{"compound": "Al0.25Ga0.75N(0001)–Al2O3 interface structure", "system": "Al atom (bonded to 3 N at 1.80 to 1.82 Å; 2.4 Å from the defect's centre; 3.3 Å into the Al0.25Ga0.75N from the interface at the Ga face (0001) of Al0.25Ga0.75N) at an N vacancy (charge +3; 4.0 Å into the Al0.25Ga0.75N from the interface at the Ga face (0001) of Al0.25Ga0.75N) in a stack", "method": "PBEsol ΔSCF on HSE06 geometries", "remark": "atoms' shifts narrowly missed their lab check; one small model of the interface; the glass has partly ordered; the frozen core made Al's shifts 12% off in test molecules", "core-level Al 2p binding-energy shift (relative to the same atom without the defect) [eV]": 1.64, "initial-state part of the Al 2p shift (relative to the same atom without the defect) [eV]": 1.77, "final-state (screening) part of the Al 2p shift (relative to the same atom without the defect) [eV]": -0.13}
{"compound": "quartz-type germanium oxide", "system": "Al–P complex (Al(Ge)–P(Ge)), charge 0, atom: Al with 4 O at 1.72 to 1.81 Å, part of the defect", "method": "PBEsol ΔSCF on r2SCAN geometries", "remark": "such values missed their lab check, which had only other elements", "core-level Al 2p binding-energy shift (relative to Al on Ge's site at charge -1) [eV]": 1.06}
{"compound": "amorphous HfO2 between Ti3AlC(001) electrodes", "system": "Al atom (bonded to 1 O at 1.85 Å and 6 Ti at 2.73 to 2.85 Å; bonded to the added O; 0.3 Å into the electrode from the electrode's outer plane) at interstitial O (1.2 Å outside the electrode's outer plane) in a stack", "method": "LAK ΔSCF on r2SCAN geometries", "remark": "atoms' shifts narrowly missed their lab check; one small model of the interface; includes a wider rearrangement of the stack; the stack's own moments are left out; the frozen core made Al's shifts 12% off in test molecules", "core-level Al 2p binding-energy shift (relative to the mean line inside the electrode without the defect) [eV]": 0.03}
{"compound": "amorphous InGa3Zn2O8 with an amorphous Al2O3 overlayer", "system": "Al atom (bonded to 5 O at 1.81 to 2.11 Å; 2.0 Å from the defect's centre; 2.5 Å into the amorphous Al2O3 from the interface) at an O vacancy (charge 0; 1.9 Å into the amorphous Al2O3 from the interface) in a stack", "method": "HSE06 ΔSCF", "remark": "atoms' shifts narrowly missed their lab check; one small model of the interface; the frozen core made Al's shifts 12% off in test molecules", "core-level Al 2p binding-energy shift (relative to the mean line inside the amorphous Al2O3 without the defect) [eV]": 0.79}
{"compound": "amorphous InGaZnO4 with an amorphous Al2O3 overlayer", "system": "Al atom (bonded to 4 O at 1.76 to 1.86 Å and 1 F at 1.91 Å; bonded to the added F; 0.2 Å into the amorphous InGaZnO4 from the interface) at an O vacancy with added F (charge +1; 0.7 Å into the amorphous Al2O3 from the interface) in a stack", "method": "PBEsol ΔSCF on HSE06 geometries", "remark": "atoms' shifts narrowly missed their lab check; one small model of the interface; includes a wider rearrangement of the stack; the frozen core made Al's shifts 12% off in test molecules", "core-level Al 2p binding-energy shift (relative to the same atom without the defect) [eV]": 0.54, "initial-state part of the Al 2p shift (relative to the same atom without the defect) [eV]": 0.48, "final-state (screening) part of the Al 2p shift (relative to the same atom without the defect) [eV]": 0.06}
{"compound": "pseudomorphic Al0.25Ga0.75N on GaN(0001)", "system": "Al atom (bonded to 4 N at 1.85 to 2.13 Å; 2.0 Å from the defect's centre; 3.3 Å into the Al0.25Ga0.75N from the interface at the Ga face (0001) of GaN) at interstitial H (charge +1; 5.3 Å into the Al0.25Ga0.75N from the interface at the Ga face (0001) of GaN) in a stack", "method": "r2SCAN ΔSCF on HSE06 geometries", "remark": "atoms' shifts narrowly missed their lab check; one small model of the interface; the alloy is an ordered stand-in; the frozen core made Al's shifts 12% off in test molecules", "core-level Al 2p binding-energy shift (relative to the same atom without the defect) [eV]": 0.93}
{"compound": "amorphous In3GaZn2O8 with an amorphous Al2O3 overlayer", "system": "Al atom (bonded to 4 O at 1.71 to 1.84 Å; 2.7 Å from the defect's centre; 0.2 Å into the amorphous In3GaZn2O8 from the interface) at an O vacancy (charge +2; 1.2 Å into the amorphous Al2O3 from the interface) in a stack", "method": "r2SCAN ΔSCF on HSE06 geometries", "remark": "atoms' shifts narrowly missed their lab check; one small model of the interface; includes a wider rearrangement of the stack; the frozen core made Al's shifts 12% off in test molecules", "core-level Al 2p binding-energy shift (relative to the same atom without the defect) [eV]": 0.48}
{"compound": "Si3N4/Al0.25Ga0.75N (polar faces)", "system": "Al atom (bonded to 1 H at 1.75 Å and 4 N at 1.93 to 2.00 Å; bonded to the added H; 3.2 Å into the Al0.25Ga0.75N from the interface at the metal face (0001) of Al0.25Ga0.75N) at interstitial H (charge -1; 2.6 Å into the Al0.25Ga0.75N from the interface at the metal face (0001) of Al0.25Ga0.75N) in a stack", "method": "HSE06 ΔSCF", "remark": "atoms' shifts narrowly missed their lab check; one small model of the interface; the frozen core made Al's shifts 12% off in test molecules", "core-level Al 2p binding-energy shift (relative to the mean line inside the Al0.25Ga0.75N without the defect) [eV]": -0.77}
{"compound": "alpha-quartz SiO2", "space_group": "P3221", "system": "Al on Si's site next to interstitial Li, charge 0, atom: Al with 4 O at 1.70 to 1.77 Å and 1 Li at 2.60 Å, part of the defect", "method": "HSE06 ΔSCF on r2SCAN geometries", "remark": "such values missed their lab check, which had only other elements", "core-level Al 2p binding-energy shift (relative to Al on Si's site at charge -1) [eV]": 1.37}
{"compound": "Al2O3 on (001) silicon", "system": "Al atom (bonded to 4 O at 1.69 to 1.82 Å; 3.3 Å from the defect's centre; 2.7 Å into the amorphous Al2O3 from the interface) at a Si dangling bond (backed by two Si and one O) with P in place of the Si (charge 0; 0.5 Å into the Si from the interface) in a stack", "method": "r2SCAN ΔSCF on HSE06 geometries", "remark": "atoms' shifts narrowly missed their lab check; one small model of the interface; the frozen core made Al's shifts 12% off in test molecules", "core-level Al 2p binding-energy shift (relative to the same atom without the defect) [eV]": -0.07}
{"compound": "amorphous InGaZn4O7 with an amorphous Al2O3 overlayer", "system": "Al atom (bonded to 5 O at 1.80 to 1.98 Å; 2.0 Å from the defect's centre; at the interface) at an O vacancy (charge +2; 0.1 Å into the amorphous Al2O3 from the interface) in a stack", "method": "PBEsol ΔSCF on HSE06 geometries", "remark": "atoms' shifts narrowly missed their lab check; one small model of the interface; includes a wider rearrangement of the stack; the frozen core made Al's shifts 12% off in test molecules", "core-level Al 2p binding-energy shift (relative to the same atom without the defect) [eV]": 0.78, "initial-state part of the Al 2p shift (relative to the same atom without the defect) [eV]": 0.85, "final-state (screening) part of the Al 2p shift (relative to the same atom without the defect) [eV]": -0.07}
{"compound": "Al2O3 on (001) germanium", "system": "Al atom (bonded to 4 O at 1.87 to 2.08 Å; 1.7 Å from the defect's centre; 5.1 Å into the amorphous Al2O3 from the interface) at an O vacancy (charge 0; 3.5 Å into the amorphous Al2O3 from the interface) in a stack", "method": "r2SCAN ΔSCF on HSE06 geometries", "remark": "atoms' shifts narrowly missed their lab check; one small model of the interface; the frozen core made Al's shifts 12% off in test molecules", "core-level Al 2p binding-energy shift (relative to the same atom without the defect) [eV]": -0.57}
{"compound": "a-Al2O3 between two TiN(001) contacts (5.2 extra O/nm²)", "system": "Al atom (bonded to 4 O at 1.73 to 1.98 Å; 2.1 Å from the defect's centre; 3.6 Å into the amorphous Al2O3 from the electrode's outer plane) at an O vacancy (2.1 Å into the amorphous Al2O3 from the electrode's outer plane) in a stack", "method": "r2SCAN ΔSCF", "remark": "atoms' shifts narrowly missed their lab check; one small model of the interface; the stack has a lower, rebuilt form; the shift's zero is unsure by a few tenths of an eV; the frozen core made Al's shifts 12% off in test molecules", "core-level Al 2p binding-energy shift (relative to the mean line 3 to 5.5 Å from the metal in the amorphous Al2O3 without the defect) [eV]": 0.89}
{"compound": "a-Al2O3 on (-201)-oriented β-Ga2O3", "system": "Al atom (bonded to 4 O at 1.73 to 1.78 Å; 2.2 Å from the defect's centre; 2.9 Å into the amorphous Al2O3 from the interface) at an O vacancy (charge +2; 1.0 Å into the amorphous Al2O3 from the interface) in a stack", "method": "r2SCAN ΔSCF on HSE06 geometries", "remark": "atoms' shifts narrowly missed their lab check; one small model of the interface; the glass has partly ordered; the frozen core made Al's shifts 12% off in test molecules", "core-level Al 2p binding-energy shift (relative to the mean line inside the amorphous Al2O3 without the defect) [eV]": 0.75}
{"compound": "Mo(110)/a-Al2O3/Mo(110) stack with 6.2 extra O atoms per nm²", "system": "Al atom (bonded to 4 O at 1.76 to 2.04 Å and 1 N at 1.85 Å; bonded to the added N; 2.6 Å into the amorphous Al2O3 from the electrode's outer plane) at N on O's site (1.0 Å outside the electrode's outer plane) in a stack", "method": "r2SCAN ΔSCF", "remark": "atoms' shifts narrowly missed their lab check; one small model of the interface; the stack has a lower, rebuilt form; includes a wider rearrangement of the stack; atoms move off their sites; the shift's zero is unsure by a few tenths of an eV; the frozen core made Al's shifts 12% off in test molecules", "core-level Al 2p binding-energy shift (relative to the mean line 3 to 5.5 Å from the metal in the amorphous Al2O3 without the defect) [eV]": -1.20}
{"compound": "wurtzite AlN", "space_group": "P63mc", "system": "Li on Al's site next to interstitial H, charge -1, atom: Al with 4 N at 1.84 to 1.92 Å and 1 Li at 2.57 Å, 2.6 Å from the defect", "method": "r2SCAN ΔSCF", "remark": "such values missed their lab check, which had only other elements", "core-level Al 2p binding-energy shift (relative to the perfect crystal) [eV]": -0.72, "initial-state part of the Al 2p shift (relative to the perfect crystal) [eV]": -0.71, "final-state (screening) part of the Al 2p shift (relative to the perfect crystal) [eV]": -0.01}
{"compound": "heterostructure of Al2O3 on 4H-SiC with (0001) substrate orientation", "system": "Al atom (bonded to 4 O at 1.71 to 1.78 Å; 3.0 Å from the defect's centre; 5.8 Å into the amorphous Al2O3 from the interface at the Si face (0001) of 4H-SiC) at an O vacancy (charge +2; 2.9 Å into the amorphous Al2O3 from the interface at the Si face (0001) of 4H-SiC) in a stack", "method": "PBEsol ΔSCF on HSE06 geometries", "remark": "atoms' shifts narrowly missed their lab check; one small model of the interface; includes a wider rearrangement of the stack; atoms move off their sites; the frozen core made Al's shifts 12% off in test molecules", "core-level Al 2p binding-energy shift (relative to the same atom without the defect) [eV]": 0.26, "initial-state part of the Al 2p shift (relative to the same atom without the defect) [eV]": 0.16, "final-state (screening) part of the Al 2p shift (relative to the same atom without the defect) [eV]": 0.10}
{"compound": "α-aluminium oxide", "space_group": "#167", "system": "F–La complex (F(O)–La(Al)), charge +1, atom: Al with 5 O at 1.80 to 1.95 Å and 1 F at 2.00 Å, 2.0 Å from the defect", "method": "PBEsol ΔSCF on r2SCAN geometries", "remark": "such values missed their lab check, which had only other elements", "core-level Al 2p binding-energy shift (relative to the perfect crystal) [eV]": 0.71}
{"compound": "cubic scandium(III) oxide", "space_group": "#206", "system": "Al–H complex (Al(Sc)–H(i)), charge +1, on the Sc site with 6 O at 2.12 Å, atom: Al with 6 O at 1.88 to 2.06 Å, part of the defect", "method": "r2SCAN ΔSCF", "remark": "such values missed their lab check, which had only other elements", "core-level Al 2p binding-energy shift (relative to Al on Sc's site at charge 0) [eV]": 0.32, "initial-state part of the Al 2p shift (relative to Al on Sc's site at charge 0) [eV]": 0.30, "final-state (screening) part of the Al 2p shift (relative to Al on Sc's site at charge 0) [eV]": 0.02}
{"compound": "amorphous Al2O3 with an amorphous ZrO2 overlayer", "system": "Al atom (bonded to 4 O at 1.76 to 1.95 Å and 1 Zr at 3.20 Å; 1.8 Å from the defect's centre; 1.0 Å into the amorphous Al2O3 from the interface) at an O vacancy (charge +1; spin moment 1 μB; 0.5 Å into the amorphous Al2O3 from the interface) in a stack", "method": "HSE06 ΔSCF", "remark": "atoms' shifts narrowly missed their lab check; one small model of the interface; the mean of any spin-split line; includes a move of the unpaired electrons, which photoemission may not show; the frozen core made Al's shifts 12% off in test molecules", "core-level Al 2p binding-energy shift (relative to the mean line inside the amorphous Al2O3 without the defect) [eV]": -0.73}
{"compound": "cubic Y2O3", "space_group": "Ia-3", "system": "Al on Y's site next to a vacancy of O, charge +2, on the Y site with 6 O at 2.25 to 2.33 Å, atom: Al with 4 O at 1.82 to 1.85 Å, part of the defect", "method": "r2SCAN ΔSCF", "remark": "such values missed their lab check, which had only other elements", "core-level Al 2p binding-energy shift (relative to Al on Y's site at charge 0) [eV]": 0.46, "initial-state part of the Al 2p shift (relative to Al on Y's site at charge 0) [eV]": 0.44, "final-state (screening) part of the Al 2p shift (relative to Al on Y's site at charge 0) [eV]": 0.02}
{"compound": "amorphous SiO2 with an amorphous Al2O3 overlayer", "system": "Al atom (bonded to 1 H at 1.61 Å and 3 O at 1.72 to 1.83 Å; bonded to the added H; 2.4 Å into the amorphous Al2O3 from the interface) at an O vacancy with added 2 H (charge 0; 0.8 Å into the amorphous Al2O3 from the interface) in a stack", "method": "HSE06 ΔSCF", "remark": "atoms' shifts narrowly missed their lab check; one small model of the interface; the frozen core made Al's shifts 12% off in test molecules", "core-level Al 2p binding-energy shift (relative to the mean line inside the amorphous Al2O3 without the defect) [eV]": -0.17}
{"compound": "magnesia (MgO)", "system": "Al–F complex (Al(Mg)–F(O)), charge 0, atom: Al with 5 O at 1.92 to 2.22 Å, part of the defect", "method": "HSE06 ΔSCF on r2SCAN geometries", "remark": "such values missed their lab check, which had only other elements", "core-level Al 2p binding-energy shift (relative to Al on Mg's site at charge +1) [eV]": -2.40}
{"compound": "amorphous Al2O3 with an amorphous HfO2 overlayer", "system": "Al atom (bonded to 3 O at 1.76 to 1.80 Å and 1 Al at 2.72 Å; 1.6 Å from the defect's centre; 3.1 Å into the amorphous Al2O3 from the interface) at an O vacancy (charge 0; 3.1 Å into the amorphous Al2O3 from the interface) in a stack", "method": "PBEsol ΔSCF on HSE06 geometries", "remark": "atoms' shifts narrowly missed their lab check; one small model of the interface; the frozen core made Al's shifts 12% off in test molecules", "core-level Al 2p binding-energy shift (relative to the mean line inside the amorphous Al2O3 without the defect) [eV]": -0.50, "initial-state part of the Al 2p shift (relative to the mean line inside the amorphous Al2O3 without the defect) [eV]": -0.01, "final-state (screening) part of the Al 2p shift (relative to the mean line inside the amorphous Al2O3 without the defect) [eV]": -0.49}